[r²SCAN+SOC] CoCuSnBi [P3m1]: electronic density of states near the Fermi level (within about 0.4 eV) = 0.606 states/eV per atom
[r²SCAN+SOC] Mo3Ni [Pm-3n], Pb substituting for Mo, 1 in 24: electronic density of states near the Fermi level (within about 0.4 eV) = 0.988 states/eV per atom
[PBEsol] Mn2FePt2Ni7 [Cmmm]: electronic density of states near the Fermi level (within about 0.4 eV) = 0.898 states/eV per atom, spin polarization ratio near the Fermi energy = -2.78 %, highest spin moment of any atom = 3.299 μ_B
[HSE06] Mo7Ag [C2/m], Li_Ag, 1 in 4: electronic density of states near the Fermi level (within about 0.4 eV) = 0.504 states/eV per atom
[HSE06] Sc3Ni7B2 [C2/m], Co_Ni (site 3 of 3), 1 in 21: electronic density of states near the Fermi level (within about 0.4 eV) = 0.378 states/eV per atom
[HSE06] In4Ga2As3Sb3 [Pm]: electronic density of states near the Fermi level (within about 0.4 eV) = 0.040 states/eV per atom
[HSE06] Au2SnBi [P-6m2]: electronic density of states near the Fermi level (within about 0.4 eV) = 0.369 states/eV per atom
[r²SCAN+SOC] Zr (zirconium) [Fm-3m], V_Zr[0], 27-atom cell: electronic density of states near the Fermi level (within about 0.4 eV) = 1.361 states/eV per atom
[r²SCAN+SOC] Ni5InTe [P4/mmm]: electronic density of states near the Fermi level (within about 0.4 eV) = 0.595 states/eV per atom
[TM] Hf4MoC5 [R-3m], V_C[0] (site 2 of 3), 30-atom cell: electronic density of states near the Fermi level (within about 0.4 eV) = 0.292 states/eV per atom
[HSE12s] ordered Ba0.75Sr0.25Au [Im-3m], Sr_i[0], 32-atom cell: electronic density of states near the Fermi level (within about 0.4 eV) = 0.648 states/eV per atom
[LDA] TiCu7Al5 [C2]: electronic density of states near the Fermi level (within about 0.4 eV) = 0.375 states/eV per atom